Crystal, Symmetry, Case, Functional, Remark, Result
beta-trisilicon tetranitride, -, "complex formed by B replacing Si and C replacing N (B(Si)–C(N)), 3-coordinate N site, mean N–Si bond length 1.73 Å, spin-only moments 0 μB (charge +2) and 1 μB (charge +1)", DD-r2SCAN, -, charge-state transition level (2+/+) referenced to the VBM 0.55 eV; charge-state transition level (2+/+) under the CBM 6.40 eV
alpha-Al2O3, R-3c, "interstitial Co, charge +2, spin 3/2, about Ci symmetry, nucleus: Al with 6 O at 1.82 to 1.99 Å and 1 Co at 2.25 Å, 2.25 Å from the atom with the most spin, mean of 2 alike", DD-PBE0 on HSE06 geometries, the isotropic part lacks core polarization, a_iso(²⁷Al) -5.55 MHz; axial part b of the aluminum-27 hyperfine interaction (A∥ = A_iso + 2b) 1.22 MHz
reaction Ir(MeCp)(cod)* → Ir(cyclo[C(CH2)CHCHCHCH])(cod)* + H* on Ir(111) precovered with 5.6 CO per nm², -, "1.61 nm² cell, cod: 1,5-cyclooctadiene", harmonic transition-state theory on r2SCAN+rVV10//rev-vdW-DF2, "the same calculation in rev-vdW-DF2 missed its lab check on clean surfaces' barriers; may be too fast, as any rise to the separated fragments isn't counted", log10 k_fwd (s⁻¹) at 200 °C 7.4; log10 k_fwd (s⁻¹) at 300 °C 8.4; log10 k_fwd (s⁻¹) at 400 °C 9.1
amorphous In-Ga-Zn oxide (In:Ga:Zn = 10:1:1), -, "Ga atom (bonded to 4 O; 3.66 Å from the defect) at an O vacancy holding two H (charge 0; as two H on metals; the missing O was bonded to 3 In and 1 Ga; nearest metals Ga at 1.8 Å, In at 2.3 Å, In at 2.4 Å, In at 2.5 Å and In at 3.6 Å)", HSE06 on r2SCAN geometries, such values missed their lab check; a learned potential made the glass; includes a lasting rearrangement of the glass, ⁷¹Ga QCC (C_Q) 13.2 MHz
a single Mo adatom on monolayer 1T-HfSe2, -, -, r2SCAN+rVV10, this method missed its lab check on metal adatoms, "adatom adsorption energy, E_ads = E(slab+atom) − E(slab) − E(atom) -2.761 eV"
ZrO2, P42/nmc, Co on Zr's site, r2SCAN with HSE06 band edges, less sure for a partly filled d or f shell; a lower state may be missing; the host's gap may be too narrow; this method missed its lab check, charge-state transition level (2-/4-) referenced to the VBM 5.34 eV; charge-state transition level (2-/4-) under the CBM 0.37 eV
"cleavage of hydrogen from surface-bound CH₃NC(CH₃)N, with CH₃NC(CH₂)N and H both staying adsorbed, on NiAl(100) terminated by aluminum", -, -, optB88-vdW//rev-vdW-DF2, the same calculation in rev-vdW-DF2 missed its lab check, "E_TS − E_IS, with the adsorbed reactant as initial state 1.09 eV"
amorphous In-Ga oxide (In:Ga = 2:1), -, "Ga atom (bonded to 5 O; 2.54 Å from the defect) at interstitial H (charge -1; as a hydroxyl; nearest metals Ga at 2.5 Å, In at 2.6 Å, In at 2.7 Å, Ga at 2.8 Å and In at 3.5 Å)", LAK on r2SCAN geometries, "such values missed their lab check; a learned potential made the glass; it may ionize in a larger cell; metals trap two of the electrons, and in HSE06 such forms are almost never as stable as charge +1", ⁷¹Ga QCC (C_Q) -12.4 MHz
cubic ScAl, "Pm3̄m, #221", "Nb diffusion by exchange with a vacancy, Sc-site substitutional–vacancy pair, vacancy also on the Sc site", RPBE on r2SCAN geometries, "not checked against measurements; the whole cell distorts, so it may depend on the cell's size; activation energies built on it missed their lab check", "migration energy for three-dimensional diffusion 1.47 eV; highest transition-state energy among the impurity hops, referenced to the ground-state impurity–vacancy complex 1.47 eV"
cubic yttrium sesquioxide, -, "complex formed by Hf replacing Y and an Y monovacancy (Hf(Y)–V(Y)), charge -1, spin 1/2, on the Y site with 6 O at a mean 2.28 Å and the Y site with 6 O at a mean 2.28 Å, about C1 symmetry, nucleus: Hf with 6 O at 1.98 to 2.27 Å, part of the defect, 5.67 Å from the atom with the most spin", DD-PBE0 on HSE06 geometries, this charge is never the stable one; the isotropic part lacks core polarization, A_iso(¹⁷⁷Hf) -0.02 MHz; ¹⁷⁷Hf anisotropic hyperfine parameter b (A∥ = a + 2b) 0.02 MHz
Pb-substituted 3C-SiC (F-43m) at a doping level of 3.0×10²¹ atoms/cm³ (6.25% of Si lattice positions), -, "periodic neutral impurities, r2SCAN lattice of the undoped host, spin-orbit coupling neglected", TASK on r2SCAN geometries, not checked against measurements, number of mobile carriers per dopant in the bands of the host 0.00
clean In₀.₅Ga₀.₅As(110), -, "etch step (*As)2(*AsBr)InBr → the surface without it + InBr(g) (InBr leaving; once the site has reacted with 1 Br2), cell area 1.46 nm²", HSE06-D3(BJ)//r2SCAN+rVV10, not checked against measurements; the alloy is an ordered stand-in, reaction energy to the separated products 3.01 eV; desorption energy of the volatile product 1.39 eV